| Compound | Symmetry | System | Method | Remark | Result |
|---|---|---|---|---|---|
| SnGeO2 | P4/nmm | +1.5% biaxial strain in the (001) plane, other dimensions held | rev-vdW-DF2 | - | mean nearest-neighbour distance 2.180 Å; minimum distance from O to its nearest neighbors 2.127 Å; longest O–X distance (X = first-shell neighbor) 2.234 Å |
| FePt₂Ni | P4/mmm, tetragonal | sheared by +2.25% between the [100] and [001] axes | GGA-PBE | - | mean nearest-neighbour distance 2.642 Å; minimum distance from Pt to its nearest neighbors 2.642 Å; longest Pt–X distance (X = first-shell neighbor) 2.733 Å |
| Ta₂GeSi₃ | Amm2, orthorhombic | with the lattice vectors of W₂GeSi₃ | GGA-PBEsol | - | mean nearest-neighbour distance 2.621 Å; mean Ta-site bond distance (CN = 10) 2.639 Å |
| InZnSiN₃ | Cc, monoclinic | (001) biaxial strain, ε_∥ = +2.4%, ε_⊥ = 0 | r²SCAN | - | mean nearest-neighbour distance 1.873 Å; minimum distance from In to its nearest neighbors 2.152 Å; longest In–X distance (X = first-shell neighbor) 2.220 Å |
| YSb₃Te₆ | - | atomically thin sheet | GGA-PBEsol | - | mean nearest-neighbour distance 2.966 Å; thickness d from the bottommost to the topmost atom 7.371 Å; unit cell dimension a 4.239 Å; b-axis lattice constant 7.402 Å; mean Y-site bond distance (CN = 6) 3.057 Å |
| Ba₂TiTaO₆ | P4/mmm, tetragonal | (001) biaxial strain, ε_∥ = +1%, ε_⊥ = 0 | GGA-PBEsol | - | mean nearest-neighbour distance 2.177 Å; minimum distance from Ta to its nearest neighbors 2.001 Å; longest Ta–X distance (X = first-shell neighbor) 2.037 Å |
| Cd₃Zn₂S₃Se₂ | Cm, monoclinic | uniaxial [001] strain of +2.25%, laterally clamped | r²SCAN | - | mean nearest-neighbour distance 2.465 Å; minimum distance from Se to its nearest neighbors 2.479 Å; longest Se–X distance (X = first-shell neighbor) 2.687 Å |
| WS₂ | - | atomically thin sheet | GGA-PBEsol | - | mean nearest-neighbour distance 2.415 Å; thickness d from the bottommost to the topmost atom 3.194 Å; unit cell dimension a 3.138 Å; mean W-site bond distance (CN = 6) 2.415 Å |
| cubic perovskite YAlO₃ | - | with the lattice vectors of InAlO₃ | GGA-PBE | - | mean nearest-neighbour distance 2.013 Å; mean Y-site bond distance (CN = 12) 2.629 Å |
| WSe₂ | - | atomically thin sheet, with the lattice vectors of WS₂ | GGA-PBEsol | - | mean nearest-neighbour distance 2.504 Å; thickness d from the bottommost to the topmost atom 3.447 Å; mean Se-site bond distance (CN = 3) 2.504 Å |
| Al₂NP | R3̄m, rhombohedral | uniaxial [11̄00] strain of +1.5%, laterally clamped | GGA-PBEsol | - | mean nearest-neighbour distance 2.218 Å; minimum distance from N to its nearest neighbors 2.149 Å; longest N–X distance (X = first-shell neighbor) 2.195 Å |
| NiWO₄ | P2/c, monoclinic | uniaxial [100] strain of +3%, laterally clamped | r²SCAN | not the ground state | mean nearest-neighbour distance 1.883 Å; minimum distance from O to its nearest neighbors 1.807 Å; longest O–X distance (X = first-shell neighbor) 2.134 Å |
| SrSeS | Cc, monoclinic | with the lattice vectors of BaSeS | LDA | - | mean nearest-neighbour distance 2.565 Å; mean Sr-site bond distance (CN = 8) 3.203 Å |
| GaAlAsSb | P3m1, trigonal | sheared by +5.4% between the [11̄00] and [0001] axes | GGA-PBEsol | - | mean nearest-neighbour distance 2.517 Å; minimum distance from Sb to its nearest neighbors 2.599 Å; longest Sb–X distance (X = first-shell neighbor) 2.648 Å |
| ScYAl₂N₄ | P2/m, monoclinic | (010) biaxial strain, ε_∥ = -4.5%, ε_⊥ = 0 | GGA-PBEsol | - | mean nearest-neighbour distance 2.050 Å; minimum distance from N to its nearest neighbors 1.971 Å; longest N–X distance (X = first-shell neighbor) 2.239 Å |
| matlockite-type SrFBr | - | sheared by +5.4% between the [001] and [110] axes | GGA-PBEsol | - | mean nearest-neighbour distance 2.692 Å; minimum distance from F to its nearest neighbors 2.473 Å; longest F–X distance (X = first-shell neighbor) 2.516 Å |
| Ti₃GeS₄O | P6̄m2, hexagonal | with the lattice vectors of V₃GeS₄O | GGA-PBE | - | mean nearest-neighbour distance 2.252 Å; mean Ti-site bond distance (CN = 5) 2.467 Å |
| Ta2Nb2MoC5 | R-3m | +3% biaxial strain in the (0001) plane, other dimensions held | GGA-PBE | - | mean nearest-neighbour distance 2.268 Å; minimum distance from Mo to its nearest neighbors 2.248 Å; longest Mo–X distance (X = first-shell neighbor) 2.248 Å |
| Ti₃HfCN₃ | R3m, rhombohedral | (0001) biaxial strain, ε_∥ = +2%, ε_⊥ = 0 | GGA-PBE | - | mean nearest-neighbour distance 2.191 Å; minimum distance from C to its nearest neighbors 2.190 Å; longest C–X distance (X = first-shell neighbor) 2.260 Å |
| CoCuSi₂ | Pmn2₁, orthorhombic | with the lattice vectors of CoCuGe₂ | GGA-PBE | - | mean nearest-neighbour distance 2.360 Å; mean Si-site bond distance (CN = 6) 2.471 Å |
| Sr2CP2Cl2 | C2/m | -3% biaxial strain in the (001) plane, other dimensions held | GGA-PBE | - | mean nearest-neighbour distance 2.359 Å; minimum distance from P to its nearest neighbors 1.640 Å; longest P–X distance (X = first-shell neighbor) 1.640 Å |
| SnSSe | - | atomically thin sheet, +2% in-plane biaxial strain | GGA-PBEsol | - | mean nearest-neighbour distance 2.638 Å; thickness d from the bottommost to the topmost atom 3.187 Å; minimum distance from Sn to its nearest neighbors 2.600 Å; longest Sn–X distance (X = first-shell neighbor) 2.711 Å |
| GaAl | Cm | +6.75% shear strain between [001] and [010] | GGA-PBEsol | - | mean nearest-neighbour distance 2.766 Å; minimum distance from Ga to its nearest neighbors 2.756 Å; longest Ga–X distance (X = first-shell neighbor) 3.010 Å |
| HfTaNbZrO₈ | Cmm2, orthorhombic | with the lattice vectors of HfTaNbTiO₈ | GGA-PBE | - | mean nearest-neighbour distance 2.023 Å; mean Zr-site bond distance (CN = 6) 2.108 Å |
| NbSeTe | R3m, rhombohedral | with the lattice vectors of MoSeTe | PBE+D3(BJ) | - | mean nearest-neighbour distance 2.634 Å; mean Nb-site bond distance (CN = 6) 2.668 Å |
| W₃SnC | Pm3̄m, cubic | with the lattice vectors of Mn₃SnC | GGA-PBEsol | - | mean nearest-neighbour distance 2.080 Å; mean W-site bond distance (CN = 2) 1.921 Å |
| ZnGeN2 | P3m1 | +2.25% biaxial strain in the (0001) plane, other dimensions held | GGA-PBEsol | - | mean nearest-neighbour distance 1.896 Å; longest N–X distance (X = first-shell neighbor) 2.104 Å |
| Li₂AgAl | F4̄3m, cubic | with the lattice vectors of Li₂AgIn | GGA-PBEsol | - | mean nearest-neighbour distance 2.806 Å; mean Al-site bond distance (CN = 8) 2.806 Å |
| Hf₂MoSi₆ | I4/mmm, tetragonal | with the lattice vectors of W₂MoSi₆ | r²SCAN | - | mean nearest-neighbour distance 2.505 Å; mean Hf-site bond distance (CN = 10) 2.659 Å |
| β-Sn | - | (110) biaxial strain, ε_∥ = +1%, ε_⊥ = 0 | GGA-PBEsol | - | mean nearest-neighbour distance 3.034 Å; minimum distance from Sn to its nearest neighbors 3.034 Å; longest Sn–X distance (X = first-shell neighbor) 3.199 Å |
| tetragonal perovskite BaTiO₃ | - | (110) biaxial strain, ε_∥ = +1.6%, ε_⊥ = 0 | r²SCAN | - | mean nearest-neighbour distance 2.098 Å |
| rhombohedral CrCl₃ | - | uniaxial [112̄0] strain of -2.25%, laterally clamped | r2SCAN+rVV10 | - | mean nearest-neighbour distance 2.334 Å; minimum distance from Cl to its nearest neighbors 2.332 Å; longest Cl–X distance (X = first-shell neighbor) 2.343 Å |